Calculated properties

formula; symmetry; functional; calculated smallest direct gap [eV]
Cu₆As₄S₉; P2₁; HSE06; 1.02
Bi₂OF₄; P2₁/m; HSE06; 5.24
La2Si2As2P3H; P21; HSE06; 0.86
Sn₅Pt₄Zr₄ScLi; R3m; r2SCAN; 0.95